| compound | system | method | remark | in-plane strain εa imposed through the basal lattice constant (tensile > 0) [%] | in-plane lattice-mismatch strain via c (negative if compressive) [%] |
|---|---|---|---|---|---|
| TiO₂ in the rutile structure with La on 2 of the Ti sites and 1 O site left vacant in 8 formula units | lowest arrangement found, (101) film clamped to the lattice of SnO2, space group P1 | DFT-LDA | not checked against measurements; the rutile cell is probably only metastable; the rutile cell is partly reconstructed; for one orientation of the dopants; the film keeps a shear from its dopants' order | -4.77 | 5.28 |